HSE06 ΔSCF on r²SCAN+rVV10 geometries gives a surface Zn atom (bonded to 2 O, and to 2 F of the adsorbate; 0.2 Å above the adsorbate-free surface's top heavy atom) beside intact adsorbed MoF6 on bare wurtzite ZnO(10-10) (coverage 0.75 per nm²) (remark: its lab check passed, but had no case like this; at best metastable, as a reacted form is lower; a bond of the surface opens) a core-level Zn 2p3/2 binding-energy shift (relative to the substrate's own line) of 1.10 eV.